Task: estimate the rVV10 result for an ultrathin sheet of As₂O₃ (space group C2) (4 layers).
Answer: electron affinity 2.74 eV

Q: What does r2SCAN+D3(BJ) give for an ultrathin sheet of ZrBrCl (space group R3m) (1 layer) (remark: doubtful)?
A: The electron affinity is 3.08 eV.

Task: estimate the HISS result for a (010) film of Fe2P2O7 (about 12 Å thick, with Sn for the outermost Fe) (remark: doubtful).
Answer: electron affinity 1.87 eV

Task: estimate the HSE06 result for the (010) surface of Hg2ZnS3 (space group Cmc21) (3.5 Å film).
Answer: electron affinity 3.80 eV

Q: What does r²SCAN give for the (100) β-PbO₂ surface (12.5 Å film)?
A: The electron affinity is 7.51 eV.

Q: What does N12-SX give for the (101) face of FrCdP (francium cadmium phosphide) (space group P4/nmm) (8.0 Å film)?
A: The electron affinity is 2.83 eV.

Task: estimate the r²SCAN result for the (100) face of YBiV₂O₈ (yttrium bismuth vanadium oxide) (space group I4̄m2) (7.2 Å film).
Answer: electron affinity 4.05 eV

Q: What does PBEsol give for the (010) surface of Cs2PdS2 (space group Immm) (14.7 Å film)?
A: The electron affinity is 2.97 eV.

Q: What does r²SCAN give for the (100) face of Cs₂NiCl₅ (cesium nickel chloride) (space group I4mm) (10.8 Å film)?
A: The electron affinity is 5.90 eV.

Q: What does r2SCAN+rVV10+SOC give for an ultrathin sheet of Ca₂PbBr₆ (calcium lead bromide) (space group C2/m) (1 layer)?
A: The electron affinity is 3.90 eV.

Q: What does HSE06 give for an ultrathin sheet of LaBrI₂?
A: The electron affinity is 3.31 eV.

Task: estimate the N12 result for an ultrathin sheet of NaH₂I (space group P2₁/m) (2 layers).
Answer: electron affinity 1.29 eV

Q: What does PBEsol give for a film with its surfaces parallel to the (100) planes of Rb₂NaMnF₆ (rubidium sodium manganese fluoride) (about 12 Å thick)?
A: The electron affinity is 4.17 eV.

Q: What does r²SCAN give for an ultrathin sheet of Mn₂CoO₆ (manganese cobalt oxide) (space group P3̄1m) (1 layer)?
A: The electron affinity is 7.72 eV.

Q: What does HSE06 give for the (001) surface of WSi2O6 (space group C2/c) (4.8 Å film)?
A: The electron affinity is 5.00 eV.

Task: estimate the r2SCAN+D3(BJ)-ATM result for an ultrathin sheet of Y₂CBr₂ (space group R3̄m) (2 layers).
Answer: electron affinity 4.68 eV

Task: estimate the LDA result for the (112̄0) face of RbZnP (rubidium zinc phosphide) (space group P6̄m2) (6.1 Å film).
Answer: electron affinity 2.76 eV

Q: What does SG4 give for the (001) KICl₂ surface (space group C2/c) (13.0 Å film)?
A: The electron affinity is 3.74 eV.

Q: What does r²SCAN give for the (100) SnGe₄Si surface (space group I4̄m2) (6.1 Å film, hydrogen-capped)?
A: The electron affinity is 3.30 eV.

Task: estimate the PBEsol result for the (110) face of RbKNaSb (rubidium potassium sodium antimonide) (space group F4̄3m) (5.8 Å film).
Answer: electron affinity 1.79 eV

Task: estimate the PBEsol result for the (112̄0) face of FrK₂H₃ (francium potassium hydride) (space group P3̄m1) (6.2 Å film).
Answer: electron affinity 1.26 eV

Q: What does HSE06 give for the (100) face of Tl₂TiO₃ (thallium titanium oxide) (space group Pnma) (18.9 Å film)?
A: The electron affinity is 2.38 eV.

Q: What does EV93 give for the (010) surface of In3GaN2As2 (space group Cm) (3.8 Å film)?
A: The electron affinity is 3.20 eV.

Task: estimate the TM result for the (100) CuMoO₄-III surface (space group P1̄) (13.9 Å film) (remark: not the ground state).
Answer: electron affinity 4.81 eV